Computed values

According to MACE-MPA-0 (machine-learned potential), Ni<sub>5</sub>Co<sub>4</sub>Fe<sub>2</sub>Mn (Pmmm, no. 47) (uniaxially strained by +3.6% along [001]) has a ΔE vs. the undeformed cell of 6.716 meV per atom and a longitudinal stress in uniaxial tension (+) or compression (−) of 5.632 GPa.
According to PET-OMat-S (machine-learned potential), MoNi4 (I4/m) (+0.5% biaxial strain in the (001) plane) has a ΔE vs. the undeformed cell of 0.430 meV per atom and an average in-plane normal stress (+ tensile, − compressive) of 1.172 GPa.
At the SevenNet-0 (machine-learned potential) level, TiRuIr2O8 (Cmm2) (+1.6% uniaxial strain along [010], other dimensions held) shows a ΔE vs. the undeformed cell of 3.641 meV per atom and a longitudinal stress in uniaxial tension (+) or compression (−) of 6.593 GPa.
According to PET-OMat-S+D3(BJ) (machine-learned potential), ordered Ba<sub>0.8</sub>Ca<sub>0.2</sub>O (I4/mmm, no. 139) (+0.8% (100) biaxial strain) has a ΔE vs. the undeformed cell of 1.044 meV per atom and an average in-plane normal stress (+ tensile, − compressive) of 0.982 GPa.
According to WC, InGaTe2 (I222) (+2% biaxial strain in the (100) plane, other dimensions held) has a ΔE vs. the undeformed cell of 4.535 meV per atom and an average in-plane normal stress (+ tensile, − compressive) of 1.159 GPa.
According to PBE, Rb2PdC2 (P-3m1) (+1.5% biaxial strain in the (0001) plane, other dimensions held) has a ΔE vs. the undeformed cell of 1.528 meV per atom and an average in-plane normal stress (+ tensile, − compressive) of 0.667 GPa.
At the MACE-MPA-0 (machine-learned potential) level, NiAl7 (C2/m) (-1.5% biaxial strain in the (001) plane) shows a ΔE vs. the undeformed cell of 2.493 meV per atom and an average in-plane normal stress (+ tensile, − compressive) of -1.768 GPa.
At the PBE+D3(BJ) level, ordered MoS<sub>0.5</sub>Se<sub>1.5</sub> (P3m1, no. 156) (+1.5% equibiaxial strain in (0001), other strain components zero) shows a ΔE vs. the undeformed cell of 6.167 meV per atom and an average in-plane normal stress (+ tensile, − compressive) of 3.459 GPa.